Calculated properties

| crystal | space group | system | method | result | measured |
|---|---|---|---|---|---|
| α-Ga2O3 | R-3c | neutral O interstitial, 40-atom cell | DFT-PBEsol | maximum host-atom displacement 0.732 Å | - |
| ordered GeS0.5Se0.5 | P21/m | atomically thin sheet, N = 3 layers | rev-vdW-DF2 | electron affinity χ 3.79 eV | - |
| gray antimony (Sb) | - | H_i⁰ defect, periodic cell with 32 atoms | DFT-PBEsol | maximum host-atom displacement 0.225 Å | - |
| Ga10AlInP10As2 | P1 | Ge substituting for P (site 9 of 10), 1 in 10 | DFT-PBEsol | theoretical energy of the lowest unoccupied state relative to the highest occupied state 0.000 eV | - |
| rock-salt CsCl(110) slab | Fm-3m | 7.3-Å-thick slab | PBEsol+D3(BJ) | electron affinity χ 1.32 eV | - |
| LaH2 | - | (111) film, about 10 Å thick, with N for the outermost H | DFT-PBEsol | DOS near E_F (about ±0.2 eV) 0.350 states/eV per atom | - |
| Pd(110) slab | - | 4.1-Å-thick slab | EAM (force field) | γ_surf 1.48 J/m2 | Pd (fcc, Fm-3m): mean surface energy = 2.1 J/m² |
| Sn2Si4C5Ge | Pm | - | DFT (LDA) | DOS near E_F (about ±0.4 eV) 0.092 states/eV per atom | - |
| TaNbCN | R3m | B_i⁰ defect, 28-atom supercell, elemental reference states | MACE-MPA-0 (machine-learned potential) | energy of formation 2.40 eV | - |
| ordered In0.5Ga0.25Al0.25Sb0.75As0.25 | Pm | - | DFT (LDA) | volume 29.4 Å³/atom | - |
| Ga2AlAs3 | I-4m2 | - | DFT-PBE | theoretical E_g 0.63 eV | - |
| ordered MgS0.5Se0.5(11-20) slab | P3m1 | 10.3-Å-thick slab | DFT-HSE06 | ionization potential 6.89 eV | - |
| CdTiCl6 | C2 | atomically thin sheet, number of layers: 1 | HSEsol | theoretical E_g (direct) 3.360 eV | - |
| YIn3 | - | slab model of the (111) surface, thickness of about 11 Å, with substitution of the outermost In by Pb | HSEsol | theoretical E_g 0.00 eV | - |
| Zn3O2S(100) slab | Imm2 | 7.0-Å-thick slab | HSE06@PBE | electron affinity χ 4.08 eV | - |
| ordered MoSe1.25S0.75 | Cm | atomically thin sheet, number of layers: 1 | r2SCAN+D3(BJ) | average nearest-neighbor distance ⟨d_NN⟩ 2.452 Å; height difference Δz between the highest and lowest atoms 3.413 Å; lattice constant a 6.505 Å; lattice constant b 11.26 Å | - |